crystal & symmetry & theory & splitting of the top two valence bands [eV] \\
\hline
K$_3$MgIn$_3$Cl$_8$ & R$\bar{3}$m & r2SCAN+rVV10 & 0.00 \\